{"compound": "single Si atom adsorbed on Cu(110)", "method": "r2SCAN+rVV10", "shortest distance to an Cu atom at the transition state of the lowest-barrier hop [Å]": 2.22, "adatom height at the transition state of the easiest hop, relative to the clean surface's outermost atom [Å]": 0.98, "net atomic charge from Bader analysis at the saddle of the easiest hop [e]": 0.22, "magnitude of the Hirshfeld atomic spin population N↑ − N↓ of the adatom at the easiest hop's saddle point [μ_B]": 0.00}